DFT results

PtTe2S6 (C2/m) was studied in r²SCAN+rVV10, where its hole mass (along b) equals 0.80 m_e, its hole mass (at 4° from c) equals 0.95 m_e and its hole mass (at 4° from the normal to the bc plane) equals 2.4 m_e.

Sr6FeC2N7 (P21212) was studied in r2SCAN, where its electron mass (along a) equals 1.1 m_e, its electron mass (along c) equals 1.2 m_e and its electron mass (along b) equals 3.2 m_e.

Within r2SCAN, GaNi14Ta (P4/mmm) is found to have a nearest neighbours (Ni–Ni) of 2.45 Å, a nearest neighbours (Ni–Ga) of 2.51 Å and a nearest neighbours (Ta–Ni) of 2.51 Å.

Within r2SCAN, MgB (R-3m) is found to have a resistivity times mean free path along worst axis of 17.6 ×10⁻¹⁶ Ω m².

Within r2SCAN, Am2UN4 (Pbam) is found to have a net magnetic moment of 1.71 μB per atom.

Within r2SCAN, Al9Rh3Ca2 (C2/c) is found to have a field gradient Vzz (Ca) of -0.60 ×10²¹ V/m², a field gradient's asymmetry (Ca) of 0.58, a quadrupole coupling size (Ca) of 0.592 MHz and a highest NQR line (Ca) of 0.122 MHz.

Pd7Hf3 (C2/m) was studied in r2SCAN, where its permittivity at 633 nm (ε1) equals 10 and its permittivity at 633 nm (ε2) equals 20.

Within r²SCAN+U, PdFe2Ba3O9 (P-3m1) is found to have a plasma frequency of 1.02 eV, a rms Fermi velocity of 0.87 ×10⁵ m/s, a resistivity times mean free path of 45.5 ×10⁻¹⁶ Ω m², a lowest plasma frequency of 0.61 eV, a highest plasma frequency of 1.18 eV and a resistivity times mean free path along best axis of 35.9 ×10⁻¹⁶ Ω m².

Mo4GaLi2Cs3O16 (I-42d) was studied in r²SCAN+SOC, where its r2SCAN gap with the coupling equals 4.63 eV.

GaCu2BiSe4 (I-42m) was studied in r²SCAN+rVV10, where its field gradient Vzz (Se) equals -12.2 ×10²¹ V/m² and its field gradient's asymmetry (Se) equals 0.98.

Pd4MgLa2Ge3 (P-4m2) was studied in r2SCAN, where its field gradient Vzz (La) equals -4.09 ×10²¹ V/m², its field gradient's asymmetry (La) equals 0.75, its quadrupole coupling size (La) equals 20.4 MHz, its highest NQR line (La) equals 4.10 MHz, its field gradient Vzz (Mg) equals 1.07 ×10²¹ V/m² and its field gradient's asymmetry (Mg) equals 0.00.

Pb4I3Br5 (P3m1) was studied in r²SCAN+rVV10, where its mean Bader charge (Pb) equals 1.12 e, its mean Bader charge (I) equals -0.48 e and its mean Bader charge (Br) equals -0.60 e.